First-principles data

compound	symmetry	method	net magnetization [Bohr magnetons per atom]	measured
VCo2Ga	Fm-3m, #225	r2SCAN meta-GGA	0.5	saturation moment per atom 0.48 μB (L2_1 Heusler)